| crystal | space group | functional | result |
|---|---|---|---|
| ScBiSe<sub>3</sub> | R3m | r2SCAN and r2SCAN+rVV10 | highest polar longitudinal frequency 279 cm-1 |
| MgZnTe2 | P3m1 | r2SCAN+rVV10 | mean on site force constant (Mg) 89 N/m; mean on site force constant (Zn) 74 N/m; mean on site force constant (Te) 107 N/m |
| HgTlAsS<sub>3</sub> | Cmce | r2SCAN+rVV10 | vibrational free energy (50 K) 27 meV/atom; vibrational free energy (100 K) 19 meV/atom; vibrational free energy (200 K) -9 meV/atom; vibrational free energy (298 K) -47 meV/atom; vibrational free energy (600 K) -207 meV/atom; vibrational free energy (1000 K) -478 meV/atom |
| ordered Sn<sub>0.5</sub>Ge<sub>0.5</sub>Te | R-3m | r2SCAN+rVV10 | percent change of axes for 1 percent of volume (a) 0.34; percent change of axes for 1 percent of volume (c) 0.32 |